DFT results

orthorhombic AgTeS₂ [Pmn2₁] by LDA -> average DOS within approximately ±0.2 eV of the Fermi level 0.210 states/eV per atom
orthorhombic NaYSrSe₃ [Cmcm] by r2SCAN -> mass density 4.507 g cm⁻³, nearest-neighbor distance averaged over all atoms 2.773 angstrom, lattice parameter a 4.298 angstrom, lattice constant b 13.88 angstrom, unit-cell edge length c 10.78 angstrom, average nearest-neighbor distance at the 4-coordinate Na site 2.654 angstrom
trigonal Ga₂PAs [P3̄m1] by r2SCAN -> mass density 5.643 g cm⁻³, nearest-neighbor distance averaged over all atoms 2.561 angstrom, lattice parameter a 3.663 angstrom, unit-cell edge length c 24.86 angstrom, avg. 1NN shell distance (Ga site) 2.692 angstrom
Pd8Ge2Bi [C2/m] by r2SCAN -> average DOS within approximately ±0.4 eV of the Fermi level 0.387 states/eV per atom
monoclinic Hf₂V₂O₇ [C2/m] by PBEsol -> net magnetic moment μ 0.4 μ_B/atom
Cd5ZnS2Te4 [Cm], +3% biaxial strain in the (001) plane by Stillinger-Weber (force field) -> E_strain 15.71 meV/atom, ⟨σ_∥⟩ (tension positive) 2.745 GPa
rhombohedral PdSrH₆ [R3̄m], on the lattice of SrNiH6 by rMS-RPBEl -> median optical transition energy 5.320 eV
orthorhombic SnZn₂GeN₄ [Pmn2₁], +2.25% biaxial strain in the (010) plane by PBEsol -> direction-averaged hole mass m_h (harmonic mean) 0.241 m_e, E_strain 11.79 meV/atom, ⟨σ_∥⟩ (tension positive) 6.809 GPa
monoclinic PbGe₃O₈ [C2/m], -1.6% uniaxial strain along [010] by r2SCAN -> electron effective mass m* 0.21 m_e
Pd2Co3Pt2Ni [I-4m2], +1.5% biaxial strain in the (100) plane by PET-OMat-S (machine-learned potential) -> atomic volume 13 Å3/atom
orthorhombic Ga₄NP₂As [Pmm2] by PET-MAD-S 1.6 (machine-learned potential) -> atomic volume 18 Å3/atom
tetragonal Ru₃Ti₅ [P4/mmm] by r2SCAN -> calculated electronic band gap 0.0 eV